Simulation summary

SevenNet-0+D3(BJ) (machine-learned potential) predicts that Hg_Ga (site 1 of 2) in indium gallium arsenide (InGaAs2) (Amm2, no. 38) (site fraction 1/8) has a substitution energy E_sub of 0.96 eV.
PBE predicts that scandium indium aluminum nitride (ScIn2Al2N5) (R3m, no. 160) (remark: doubtful: it includes the strain energy of another functional's geometry) has an E_f of -0.73 eV/atom.
r2SCAN predicts that the GeNV3 (110) surface (Cmcm, no. 63) (8.6 Å slab) has a surface formation energy of 2.36 J m⁻².
revPBE+D3(BJ) gives the (11-20) surface plane of sodium bismuth sulfide (NaBiS2) (R-3m, no. 166) (12.2 Å slab) an ionisation energy of 4.68 eV.